Simulation summary

According to DFT-PBEsol, a neutral strontium monovacancy in Sr2Ir3Rh in R-3m (24-atom cell, from the pure elements) has an energy of formation of 3.35 eV. According to DFT-PBEsol, a neutral silver monovacancy (14-fold site) in Mg2Sc3Ag3 in C2/m (32-atom cell, from the pure elements) (remark: doubtful: it relaxed to a cell whose proportions differ from the given one's by over 8%) has an energy of formation of 1.49 eV. At the HSE03 level, the (001) surface of TiTaB3 in Cmcm (10.7 Å film) shows a workfunction of 4.39 eV. According to DFT-PBEsol, Hf2Se3 in R-3 has a formation enthalpy of -1.29 eV/atom.